formula, space group, case, method, remark, result
PdTaNbSe6, "Cm, No. 8", "two-dimensional structure, number of layers: 2", DFT (PBE), -, electronic DOS in a window of about ±0.2 eV centered on the Fermi energy 0.178 states/eV per atom
TaWS2Se2, "P3m1, No. 156", "substitutional antimony on the selenium site (next to 3 Ta), x_Sb = 12.5%", PW91, -, electronic DOS in a window of about ±0.4 eV centered on the Fermi energy 0.306 states/eV per atom
CsRbCl2, "P-3m1, No. 164", -, HSE06@PBE, -, calculated band gap E_g 6.30 eV
CsRbFCl, P4mm, "neutral F vacancy, 32-atom cell, from the pure elements", DFT (LDA), doubtful: it includes the strain energy of another functional's geometry, energy of formation 5.34 eV